## Ti on Si's site with added H near the interface of nitrided SiO2 on the polar faces of 4H-SiC, 3.1 Å deep on the 4H-SiC side of interface 1, nitrided SiO2/Si-face 4H-SiC(0001)
HSE results
remark: one site in one model; its depth differs with its charge; this method missed its lab check
C-13 A_iso for the atom with the most unpaired spin in the 0 charge state: 88.0 MHz